InTi4GeN2 in P-6m2 by vdW-DF3-opt1 (remark: doubtful: it includes the strain energy of another functional's geometry) -> formation enthalpy -1.32 eV/atom
Pb4Sn4S4TeSe3 in Cm by r2SCAN+rVV10 (remark: doubtful: it includes the strain energy of another functional's geometry) -> formation enthalpy -0.55 eV/atom
AgLiNi4Zr4 in P4/m by optPBE-vdW -> formation enthalpy -0.36 eV/atom
LiZrPtGa in F-43m by r2SCAN+rVV10 -> formation enthalpy -0.92 eV/atom
NiNaO2 in Pmmn by mBEEF (remark: doubtful: it includes the strain energy of another functional's geometry) -> formation enthalpy -1.38 eV/atom
Hf2PtSe4Te2 in Cm, sheet, 1 layer by optB88-vdW (remark: doubtful: it includes the strain energy of another functional's geometry) -> formation enthalpy -0.77 eV/atom
CsRbCdPb in Ama2 by HSE06 -> formation enthalpy -0.20 eV/atom
AlIn4Mg5 in P4/mmm by HSE06 (remark: doubtful: it includes the strain energy of another functional's geometry) -> formation enthalpy -0.09 eV/atom